Computed values

* TaNbAsP [No. 7], Ti atom occupying a Ta lattice site (TiTa) (site 1 of 2), 1 in 8: r2SCAN a-axis length 4.792 Å, unit-cell parameter b 9.588 Å, unit-cell parameter c 6.270 Å, average nearest-neighbor distance at the 6-coordinate dopant site 2.559 Å, relative change in volume per atom -0.120 %
* Ti₂RhS₄ [No. 12]: r2SCAN a-axis length 12.79 Å, unit-cell parameter b 3.428 Å, unit-cell parameter c 5.896 Å, density 4.690 g cm⁻³, nearest-neighbor distance averaged over all atoms 2.415 Å, interaxial angle β in the conventional cell 116.5 °
* WSn₃S₄Se₄ [No. 8]: r2SCAN a-axis length 12.99 Å, unit-cell parameter b 7.585 Å, unit-cell parameter c 7.518 Å
* Sr₃Zn₂Sn₄ [No. 12], Al atom occupying a Sn lattice site (AlSn) (3-fold site), 1 in 12: PBEsol a-axis length 11.87 Å, unit-cell parameter b 4.675 Å, unit-cell parameter c 9.035 Å, average nearest-neighbor distance at the 3-coordinate dopant site 2.712 Å, relative change in volume per atom -0.560 %
* In3BiTe2 [I4/mmm], Sn substituting for In (next to 4 Bi and 2 Te), 1 in 15: r2SCAN a-axis length 4.435 Å, unit-cell parameter c 18.62 Å, average nearest-neighbor distance at the 6-coordinate dopant site 3.157 Å, relative change in volume per atom 0.346 %
* LiAgSO4 [I-4]: HSE06 a-axis length 5.113 Å, unit-cell parameter c 7.571 Å, density 3.539 g cm⁻³, nearest-neighbor distance averaged over all atoms 1.676 Å, smallest interatomic separation 1.471 Å
* cotunnite hafnium oxide, Mg atom occupying a Hf lattice site (MgHf), 1 in 8: r2SCAN a-axis length 5.565 Å, unit-cell parameter b 3.318 Å, unit-cell parameter c 6.464 Å, average nearest-neighbor distance at the 9-coordinate dopant site 2.355 Å, relative change in volume per atom 0.402 %
* Bi₃InO₆ [No. 148], As atom occupying an O lattice site (AsO) (4-fold site), 1 in 24: r2SCAN a-axis length 10.41 Å, unit-cell parameter c 10.86 Å, average nearest-neighbor distance at the 4-coordinate dopant site 2.780 Å, relative change in volume per atom 3.415 %
* Mn13Si3 [Pm-3m]: r2SCAN (remark: doubtful) a-axis length 5.713 Å
* B1 lead telluride, Ta atom occupying a Pb lattice site (TaPb), 1 in 16: r2SCAN a-axis length 6.494 Å, average nearest-neighbor distance at the 6-coordinate dopant site 2.961 Å, relative change in volume per atom -1.962 %
* Mg₂Pb₅Se₇ [No. 2]: r2SCAN a-axis length 4.198 Å, unit-cell parameter b 7.353 Å, unit-cell parameter c 12.84 Å
* Mg₄YAu₅ [No. 123], Cd atom occupying a Mg lattice site (CdMg) (next to 8 Au and 6 Mg), 1 in 16: r2SCAN a-axis length 3.339 Å, unit-cell parameter c 16.73 Å, average nearest-neighbor distance at the 14-coordinate dopant site 3.075 Å, relative change in volume per atom 0.392 %